Computed values

With HSE06 with spin–orbit coupling, we obtain for n-type carriers in fluorite cadmium(II) fluoride (space group Fm-3m, cubic) a Seebeck coefficient S at T = 300 K and doping concentration 1e+18 cm⁻³ of -382 μV K⁻¹, a Seebeck coefficient S at T = 300 K and doping concentration 1e+19 cm⁻³ of -193 μV K⁻¹ and a Seebeck coefficient S at T = 300 K and doping concentration 1e+20 cm⁻³ of -58 μV K⁻¹. With r2SCAN with spin–orbit coupling, we obtain for free holes in NaSmSe2 (space group R-3m, rhombohedral) a Seebeck coefficient S at T = 900 K and doping concentration 1e+18 cm⁻³ of 703 μV K⁻¹, a Seebeck coefficient S at T = 900 K and doping concentration 1e+19 cm⁻³ of 505 μV K⁻¹, a Seebeck coefficient S at T = 900 K and doping concentration 1e+20 cm⁻³ of 310 μV K⁻¹ and a Seebeck coefficient S at T = 900 K and doping concentration 1e+21 cm⁻³ of 132 μV K⁻¹.